Calculated properties

With r2SCAN+U, we obtain for monoclinic NaFeAs₂O₇ (space group P2₁/c, monoclinic) a volume of 13 Å³/atom.